At the r2SCAN+rVV10 with HSE06 band edges level, Ru(0001) on a MgWO$_4$(010) substrate shows an E$_c$ − E$_F$ at the interface of 0.657 eV.
According to r2SCAN+rVV10, the Fm$\bar{3}$m Pd(100)/P6$_3$mc BeO(10$\bar{1}$0) interface, lattice match 4 (remark: this method failed a lab check: work of separation) has a W$_{sep}$ of 1.25 J/m^2.